Calculated properties

pristine RuAl(110), surface Ru atom (bonded to 6 Al and 4 Ru, and to Cl and Al of the adsorbate; 0.1 Å above the adsorbate-free surface's top heavy atom; one of 2 alike) beside intact adsorbed AlCl3, areal coverage of 1.00 per square nanometer
functional: PBEsol ΔSCF on r2SCAN+rVV10 geometries
remark: its lab check passed, but had no case like this; at best metastable, as a reacted form is lower
Ru 3d5/2 chemical shift referenced to the substrate's own Ru 3d5/2 line: 0.13 eV